DFT results

Crystal	Symmetry	System	Functional	Electronic density of states near the Fermi level (within about 0.2 eV) [states/eV per atom]
Nb₄Pt(100) surface	#12	19.9 Å slab	SOGGA	0.987
MoAl	-	(100) film, about 8 Å thick	GGA-PBEsol	0.887